Calculated properties

DFT-r2SCAN predicts that K$_{3}$RbHgP$_{2}$ (R3m, #160) has a formation energy of -0.48 eV per atom. DFT (LDA) gives Sn$_{4}$AlC$_{2}$Se (P$\bar{6}$m2, #187) (remark: doubtful: it includes the strain energy of another functional's geometry) a formation energy of 0.63 eV per atom. GAM gives TiMo$_{3}$S$_{4}$Se$_{4}$ (P3m1, #156) (remark: doubtful: it includes the strain energy of another functional's geometry) a formation energy of -0.41 eV per atom. optB88-vdW gives C$_{3}$H$_{5}$I$_{5}$NNb (Pna2$_{1}$, #33) (remark: doubtful: it includes the strain energy of another functional's geometry) a formation energy of -0.40 eV per atom.